Calculated properties

formula & symmetry & method & hole Frohlich coupling & hole polaron binding [meV] & hole polaron mass [m_e] & mean longitudinal polar phonon [meV] \\
\hline
Ba$_4$In$_2$S$_5$Te$_2$ & P4/mbm, tetragonal & r²SCAN+rVV10 and r²SCAN & 2.01 & 54 & 1.1 & 26 \\